Task: estimate the PBEsol result for MgLu2TiO6 (space group P4/mmm) (on the lattice of MgLa2TiO6).
Answer: calculated E_g 1.95 eV

Q: What does PBE give for silver chromium disulfide (space group #160) (collinear AFM, moments changing sign from one (10-10) plane to the next) (remark: doubtful: it includes the strain energy of another functional's geometry)?
A: The energy relative to the FM-initialized state is 25.39 meV per Cr atom.

Task: estimate the CHGNet 0.3.0 (machine-learned potential) result for spinel nickel orthogermanate (ε_biax = -0.75% in the (001) plane).
Answer: cell volume per atom 10.3 Å³ per atom

Task: estimate the PBE result for AgSb2Au (space group #65) (pressurized to 3 GPa).
Answer: calculated E_g 0.00 eV

Q: What does HSE06 give for orthorhombic caesium aluminium hydride?
A: The calculated lowest direct bandgap is 6.216 eV.

Task: estimate the r2SCAN result for B1 indium mononitride.
Answer: isotropic shear modulus μ (Hill approximation) 110.0 GPa, isotropic Young's modulus in the Voigt–Reuss–Hill (VRH) scheme 275.8 GPa, energy relative to wurtzite 168.9 meV atom⁻¹, Poisson's ratio (Voigt–Reuss–Hill average) 0.253 and polycrystalline P-wave velocity 6.266 km s⁻¹

Task: estimate the PET-MAD-S 1.6 (machine-learned potential) result for intermetallic Au3CuSn4 (space group #10) (ε_biax = -0.8% in the (010) plane).
Answer: cell volume per atom 21.7 Å³ per atom

Task: estimate the PBEsol result for SnZn2GeO6 (space group #12) (uniaxial strain ε = -2% along [001]).
Answer: cell volume per atom 11.3 Å³ per atom